Q: What does r²SCAN+rVV10 give for tetragonal La2PbHO (No. 129)?
A: The density ρ is 7.45 g/cm^3, the formation energy ΔEcp relative to the most competing phases is 26 meV/atom, the cohesion energy is 5.16 eV per atom and the D(EF) is 0.25 per eV per atom.